Computed values

## Al(CH3)3 adsorbed on Mo(321) precovered with 1.8 acac per nm², 1.67 nm² cell, acac: acetylacetonate
optB88-vdW//rev-vdW-DF2 results
remark: the same calculation in rev-vdW-DF2 missed its lab check on clean surfaces; an adsorbed state may be short-lived; it may split as it lands; the layer has a lower arrangement that the search missed; the clean surface's cell may differ in width
adsorption energy penalty vs. the clean surface (positive = weaker binding): 0.25 eV

## Rh(MeCp)(chd) adsorbed on Rh(111) precovered with 5.7 NH per nm², 1.57 nm² cell, chd: 1,3-cyclohexadiene
r2SCAN+rVV10//rev-vdW-DF2 results
remark: the same calculation in rev-vdW-DF2 missed its lab check on clean surfaces; the slab's lower magnetic state isn't used; it binds differently on the clean surface
adsorption energy penalty vs. the clean surface (positive = weaker binding): 0.69 eV

## IrCl(CO)3 adsorbed on B-precovered Ir(111) with 21.3 B atoms per nm², simulation cell of 1.03 nm² in the surface plane
optB88-vdW//rev-vdW-DF2 results
remark: the same calculation in rev-vdW-DF2 missed its lab check on clean surfaces; the surface itself rearranges; an adsorbed state may be short-lived; it may split as it lands; the search may have missed a lower arrangement of the layer
adsorption energy penalty vs. the clean surface (positive = weaker binding): 0.94 eV

## MoF5 adsorbed on I-precovered (5.2 nm⁻²) Si-terminated Mo3Si(110), simulation cell of 1.35 nm² in the surface plane
r2SCAN+rVV10//rev-vdW-DF2 results
remark: the same calculation in rev-vdW-DF2 missed its lab check on clean surfaces; an adsorbed state may be short-lived
adsorption energy penalty vs. the clean surface (positive = weaker binding): 0.60 eV

## RuH2(PF3)4 adsorbed on H-precovered Ru(0001) with 10.1 H atoms per nm², simulation cell of 1.59 nm² in the surface plane
rev-vdW-DF2 results
remark: this method missed its lab check on clean surfaces; an adsorbed state may be short-lived; it may split as it lands; the search may have missed a lower arrangement of the layer; it binds differently on the clean surface
adsorption energy penalty vs. the clean surface (positive = weaker binding): 0.10 eV

## Si2Cl6 adsorbate on tetragonal MoSi2(112) (Si termination) precovered with C6H6 at 1.8 nm⁻², simulation cell of 1.65 nm² in the surface plane
RPBE//rev-vdW-DF2 results
remark: the same calculation in rev-vdW-DF2 missed its lab check on clean surfaces; the clean surface's cell may differ in width
adsorption energy penalty vs. the clean surface (positive = weaker binding): 0.06 eV

## Si2Cl6 adsorbed on Si-terminated IrSi(011) (axes b < a < c) precovered with 19.1 Ir per nm², 1.57 nm² cell
r2SCAN+rVV10//rev-vdW-DF2 results
remark: the same calculation in rev-vdW-DF2 missed its lab check on clean surfaces; the surface itself rearranges; it binds differently on the clean surface
adsorption energy penalty vs. the clean surface (positive = weaker binding): -0.47 eV

## Co(iPr-amd)2 adsorbed on Si-terminated CoSi2(111) precovered with 4.0 CH3 per nm², 1.49 nm² cell, iPr-amd: N,N'-diisopropylacetamidinate
rev-vdW-DF2 results
remark: this method missed its lab check on clean surfaces; it binds differently on the clean surface
adsorption energy penalty vs. the clean surface (positive = weaker binding): 1.33 eV